DFT results

Tl3Ni2MnCl9 [R-3m] by r²SCAN+U+rVV10 -> mass per unit volume 5.16 g/cm3, formation energy ΔE_cp relative to the most competing phases 18 meV per atom
RbMn2P2H [Cmcm] by DFT-r2SCAN -> mass per unit volume 3.68 g/cm3, cohesive energy 3.31 eV atom⁻¹
SrRu2B2 [Fddd] by DFT-r2SCAN -> mass per unit volume 6.82 g/cm3, cohesive energy 5.70 eV atom⁻¹, density of states at the Fermi level 0.45 per eV per atom
TlFeCl4 [R3] by r²SCAN+U+rVV10 -> mass per unit volume 4.45 g/cm3, formation energy ΔE_cp relative to the most competing phases 44 meV per atom
Li7Sn3 [P21/m] by DFT-r2SCAN -> mass per unit volume 3.69 g/cm3, formation energy ΔE_cp relative to the most competing phases -2 meV per atom, cohesive energy 2.51 eV atom⁻¹, density of states at the Fermi level 0.16 per eV per atom [lab value: density 3.67 g/cm³ (monoclinic, from lattice constants)]
ScIBr [I4/m] by r²SCAN+rVV10 -> mass per unit volume 4.55 g/cm3, formation energy ΔE_cp relative to the most competing phases 38 meV per atom, cohesive energy 3.88 eV atom⁻¹
Na5Ni3O8 [C2/m] by DFT-r2SCAN -> mass per unit volume 4.39 g/cm3, formation energy ΔE_cp relative to the most competing phases 36 meV per atom, cohesive energy 3.98 eV atom⁻¹
Ca2Pt3Ga [R-3m] by rev-vdW-DF2 -> mass per unit volume 10.96 g/cm3, formation energy ΔE_cp relative to the most competing phases -33 meV per atom, density of states at the Fermi level 0.39 per eV per atom